Simulation summary

- BaPb4O5 (space group P4/n): HSE06 energy of formation -1.3 eV per atom
- sodium beryllium phosphide (NaBeP) (space group P4/nmm, tetragonal): r2SCAN energy of formation -0.6 eV per atom